formula & system & functional & Bader partial charge q on one oxygen atom lying 4.3 Å from the defect center [e] \\
\hline
monoclinic HfO2 & Os_Hf center, charge -2 & r2SCAN meta-GGA & -1.36 \\